Computed values

r2SCAN gives the (11$\bar{2}$0) surface plane of PdAu$_{3}$In$_{3}$Sn$_{3}$ [P3m1, No. 156] (8.9 Å film) a surface energy σ of 0.74 J m⁻². HISS predicts that a neutral interstitial H atom in FePt$_{3}$ [P6$_{3}$/mmc, No. 194] (24-atom cell) has an electronic density of states near the Fermi level (within about 0.4 eV) of 0.278 states/eV per atom, a spin polarization around the Fermi energy of -44.33 %, a cell spin magnetic moment of 32.56 μ_B and a largest on-site spin moment of 3.913 μ_B. MS-PBEl predicts that neutral antisite Mg on the Ga sublattice (site 1 of 2) in MgGa$_{2}$HfO$_{6}$ [R3, No. 146] (40-atom cell) has a cell spin magnetic moment of 1 μ_B and a largest on-site spin moment of 0.112 μ_B. r2SCAN gives the (10-10) surface of PdPtSb2 [P-3m1] (14.3 Å film) a mean nearest-neighbour distance of 2.683 angstrom, a film thickness (nucleus to nucleus) of 12.81 angstrom and a shortest interatomic contact of 2.663 angstrom. PBEsol gives Ga$_{2}$Al$_{3}$N$_{4}$P [I$\bar{4}$m2, No. 119] an electronic density of states near the Fermi level (within about 0.4 eV) of 0.038 states/eV per atom, a G$_{VRH}$ of 85.87 GPa, a Hill-averaged Young's modulus of 219.2 GPa, a single-crystal elastic constant C11 of 310.1 GPa, a single-crystal elastic constant C12 of 66.30 GPa and a single-crystal elastic constant C13 of 133.1 GPa. HSE06 predicts that a neutral Te vacancy (site 3 of 6) in Cd8SSeTe6 [R3m] (48-atom cell) has a calculated largest spacing between adjacent energy levels near the Fermi level of 1.155 eV and a calculated HOMO-LUMO energy gap ΔE$_{HL}$ of 1.155 eV. r2SCAN predicts that Hf$_{2}$Bi$_{3}$Sb$_{3}$ [Cm, No. 8] has a ρ of 10.59 g/cm^3, a mean nearest-neighbour distance of 2.997 angstrom, an a of 10.63 angstrom, a b-axis length of 4.060 angstrom, a cell parameter along the c axis of 9.807 angstrom and a cell angle beta (conventional cell) of 90.37 deg. PBEsol predicts that LuScPd$_{2}$ [Immm, No. 71] has an atomic volume of 18.5 Å³ per atom. DD-r2SCANH predicts that SnB2TiO6 [R-3] has a calculated largest spacing between adjacent energy levels near the Fermi level of 3.591 eV and a calculated HOMO-LUMO energy gap ΔE$_{HL}$ of 3.591 eV. PBEsol gives the (100) surface plane of Hf$_{2}$TiN$_{3}$ [P2$_{1}$/m, No. 11] (5.4 Å film) a work function of 4.02 eV. SevenNet-l3i5 (machine-learned potential) gives Zr2Ni4ZnAl [P-3m1] a formation enthalpy of -0.52 eV per atom. vdW-DF-C09 gives a Zn-on-Mg substitution (4-fold site) in Ba$_{2}$Mg$_{3}$In$_{4}$Al [C222, No. 21] (1 in 9) (remark: doubtful: it includes the strain energy of another functional's geometry) a substitution energy E$_{sub}$ of 0.30 eV. r2SCAN predicts that a Cd-on-Na substitution in sodium strontium orthoborate (NaSrBO$_{3}$) [P2$_{1}$/c, No. 14] (1 in 8) has an a of 5.349 angstrom, a b-axis length of 9.200 angstrom, a cell parameter along the c axis of 6.110 angstrom, an average distance from the dopant site to its 6 nearest neighbors of 2.523 angstrom and a volumetric strain based on volume per atom of 1.726 %. HSE06 gives In substituting for Ir in IrAl3 [P63/mmc] (25% In) an electronic density of states near the Fermi level (within about 0.4 eV) of 0.176 states/eV per atom. HSE06 predicts that a Tl-on-Si substitution in pyrite-type SiN$_{2}$ (1 in 16) has a calculated largest spacing between adjacent energy levels near the Fermi level of 5.432 eV and a calculated HOMO-LUMO energy gap ΔE$_{HL}$ of 0.000 eV. r2SCAN predicts that a neutral vacant W site (next to 4 Mo and 4 W) in ordered W$_{0.75}$Mo$_{0.25}$ [Fm$\bar{3}$m, No. 225] (32-atom cell) (remark: doubtful) has an electronic density of states near the Fermi level (within about 0.4 eV) of 0.450 states/eV per atom.